First-principles data

Formula, System, Functional, Remark, Initial-state O 1s binding-energy shift (relative to its element's mean in the defect-free film) [eV], Initial-state O 1s binding-energy shift (relative to the same atom without the defect) [eV]
melt-quenched amorphous InGaZnO₄ (quench rate 3 K/ps), "O atom (bonded to 2 In and 1 Zn; 3.77 Å from the defect) at interstitial H (charge -1; as H on metal; nearest metals In at 1.8 Å, Ga at 2.1 Å, Ga at 2.6 Å, Ga at 2.8 Å and Ga at 2.8 Å)", r2SCAN meta-GGA, "not checked against measurements; a learned potential made the glass; usually not the lowest form at this charge; includes a lasting rearrangement of the glass; without the cell's charged background, about 0.2 eV higher per unit of positive charge; with the core hole its sign may differ", -0.49, 0.07